Task: estimate the rev-vdW-DF2 result for a single H_Si substitution 5.4 Å below the Si-terminated (021) surface of C49-TiSi₂ (axes a < c < b, H sits at the side of the vacancy, whose formation is included) (remark: this method missed its lab check on pure metals; the real surface would probably be partly covered by its own adatoms).
Answer: substitutional formation energy of H on the Si site relative to ½ H₂(g) and bulk Si 1.47 eV